DFT results

## tetragonal KNaCdSnS₄ in I-4
DD-RSH-CAM results
computed smallest direct gap: 3.791 eV

## monoclinic Rb₂Na₂Au₂SbP in Pm
B1WC results
computed smallest direct gap: 1.504 eV
median photon energy of the optical transitions: 3.581 eV

## triclinic Bi₂SbAsS₆Se₂ in P1
HSE06 results
computed smallest direct gap: 2.342 eV
orientationally averaged effective hole mass (harmonic average): 1.341 m_0

## orthorhombic carbon dioxide in Pbcn, external pressure of 6 GPa
evGW0@r2SCAN results
computed smallest direct gap: 10.95 eV

## AgCu2AsS4 in Pmn21
r²SCAN results
computed smallest direct gap: 0.511 eV

## tetragonal Cs₂ScAlF₄Cl₄ in I4/mmm
LAK results
computed smallest direct gap: 5.123 eV

## tetragonal Mg₂ZnO₃ in I4/mmm, biaxially strained by +1% in the (100) plane
vdW-DF-cx results
computed smallest direct gap: 3.270 eV

## orthorhombic Li₃Y₃Pd₂PtSi₃ in Imm2
revTPSS results
computed smallest direct gap: 0.758 eV

## monoclinic PS₃F in Pc, biaxially strained by +2.4% in the (100) plane
revPBE0 results
computed smallest direct gap: 4.221 eV

## trigonal BaSn₂Te₃ in P-3m1, ε_[0001] = +2.4%, uniaxial
HSE06 results
computed smallest direct gap: 1.008 eV
E_strained − E_unstrained: 2.658 meV atom⁻¹
axial stress under uniaxial loading (tensile positive): 1.020 GPa

## YClAt2 in R3m
HSE06+D3 results
computed smallest direct gap: 2.762 eV
orientationally averaged effective hole mass (harmonic average): 0.536 m_0

## SnCl3Br in Pmn21
vdW-DF-C09 results
computed smallest direct gap: 2.863 eV

## BaSrIn4O8 in P1
r²SCAN results
computed smallest direct gap: 1.812 eV

## trigonal SrZrWO₆ in P312
HSE06 results
computed smallest direct gap: 5.120 eV

## orthorhombic PtSeO₄ in Cmcm, external pressure of 5 GPa
evGW@r2SCAN results
computed smallest direct gap: 1.851 eV

## trigonal RbMgBiCl₆ in P312, external pressure of 3 GPa
HSE06 results
computed smallest direct gap: 4.984 eV
median photon energy of the optical transitions: 10.29 eV

## trigonal HgMg₂S₂Se in P3m1
HSE06 results
computed smallest direct gap: 1.616 eV

## InGa4P2As3 in Imm2, -4.5% biaxial strain in the (001) plane
MN12-SX results
computed smallest direct gap: 1.364 eV

## monoclinic C₄HN₅ in P2₁/c, external pressure of 4 GPa
r2SCAN+D3(BJ)-ATM results
computed smallest direct gap: 3.983 eV

## orthorhombic cyanogen in Pbca, biaxially strained by -1% in the (001) plane
r2SCAN+D4 results
computed smallest direct gap: 5.177 eV

## C4H9NO4Se in Pc
r²SCAN results
computed smallest direct gap: 4.357 eV

## monoclinic Zr₆MoWN₁₂ in Cm, ε_[010] = +1%, uniaxial
HSE06 results
computed smallest direct gap: 2.790 eV

## HfSTe in Aem2, +2.25% shear strain between [001] and [010]
HSE06+D3(BJ) results
remark: doubtful
computed smallest direct gap: 0.971 eV

## cubic Rb₃TaTe₄ in I-43m, biaxially strained by +3.6% in the (001) plane
HSE06 results
computed smallest direct gap: 2.101 eV
orientationally averaged effective hole mass (harmonic average): 0.935 m_0
E_strained − E_unstrained: 9.104 meV atom⁻¹
half-trace of the in-plane stress tensor (compression negative): 0.812 GPa